r2SCAN shifted to the HSE06 gap + spin-orbit coupling run on rhombohedral Br₃IrTe₆ (No. 167) finished: refractive index perpendicular to the c axis at 589 nm = 4.27, c-axis refractive index at 589 nm = 4.95
r2SCAN+rVV10 shifted to the HSE06 gap run on orthorhombic La₂SrTe₄ (No. 63) finished: refractive index n_a at 589 nm = 3.18, refractive index along the b axis at 589 nm = 3.17, c-axis refractive index at 589 nm = 3.08
r2SCAN shifted to the HSE06 gap run on monoclinic Cs₃O₆Rb₂Re (No. 12) finished: real part of the refractive index at 589 nm with the electric field 4° off the a axis = 2.02, refractive index along the b axis at 589 nm = 2.03, RI at 589 nm (close to the ab-plane normal) = 2.09
r2SCAN shifted to the HSE06 gap run on Sr2Ag2SeSF2 (P4mm) finished: refractive index perpendicular to the c axis at 589 nm = 2.48, c-axis refractive index at 589 nm = 2.37
r2SCAN shifted to the HSE06 gap run on monoclinic EuO₇ScSi₂ (No. 5) finished: refractive index at 589 nm at 21° to the c axis = 1.72, refractive index along the b axis at 589 nm = 1.79, real part of the refractive index at 589 nm with the electric field 33° off the a axis = 1.81
r2SCAN shifted to the HSE06 gap run on orthorhombic BaLa₂N₄Ti (No. 63) finished: refractive index n_a at 589 nm = 2.89, refractive index along the b axis at 589 nm = 2.89, c-axis refractive index at 589 nm = 2.95
r2SCAN+rVV10 shifted to the HSE06 gap run on triclinic C₆H₇ClINO₄ (No. 2) finished: real part of the refractive index at 589 nm with the electric field 45° off the a axis = 1.63, principal refractive index at 589 nm (28° from b) = 1.85, refractive index at 589 nm at 18° to the c axis = 1.98
r2SCAN+U shifted to the HSE06 gap run on monoclinic F₄FeSn (No. 15) finished: index of refraction for 589 nm light polarized perpendicular to the bc-plane = 1.78, refractive index along the b axis at 589 nm = 1.82, c-axis refractive index at 589 nm = 2.05
r2SCAN+U shifted to the HSE06 gap run on monoclinic FeKNiO₈P₂ (No. 14) finished: 589 nm index of refraction with vibration direction approximately normal to (100) = 1.72, refractive index along the b axis at 589 nm = 1.76, refractive index at 589 nm at 4° to the c axis = 1.78
r2SCAN shifted to the HSE06 gap run on rhombohedral N₈Na₄NpU₃ (No. 166) finished: refractive index perpendicular to the c axis at 589 nm = 3.14, c-axis refractive index at 589 nm = 2.32
r2SCAN+rVV10 shifted to the HSE06 gap run on trigonal Br₆CdCsLa (No. 163) finished: refractive index perpendicular to the c axis at 589 nm = 1.80, c-axis refractive index at 589 nm = 1.78
r2SCAN+rVV10 shifted to the HSE06 gap run on monoclinic BiHNa₄ (No. 12) finished: refractive index at 589 nm at 23° to the c axis = 3.26, real part of the refractive index at 589 nm with the electric field 11° off the a axis = 3.41, refractive index along the b axis at 589 nm = 3.72
r2SCAN+rVV10 shifted to the HSE06 gap run on triclinic C₁₄H₂₄F₄N₄Ti (No. 2) finished: refractive index at 589 nm at 27° to the c axis = 1.58, principal refractive index at 589 nm (23° from b) = 1.79, real part of the refractive index at 589 nm with the electric field 53° off the a axis = 1.82
r2SCAN shifted to the HSE06 gap run on hexagonal BaGaNdO₇Zn₃ (No. 186) finished: refractive index perpendicular to the c axis at 589 nm = 1.91, c-axis refractive index at 589 nm = 1.92
r2SCAN+rVV10 shifted to the HSE06 gap run on tetragonal Ba₂HfS₂Se₂ (No. 139) finished: refractive index perpendicular to the c axis at 589 nm = 2.87, c-axis refractive index at 589 nm = 2.89
r2SCAN+rVV10 shifted to the HSE06 gap run on monoclinic C₁₀H₆N₂S₂ (No. 15) finished: real part of the refractive index at 589 nm with the electric field 52° off the a axis = 1.71, refractive index along the b axis at 589 nm = 2.18, refractive index at 589 nm at 35° to the c axis = 2.26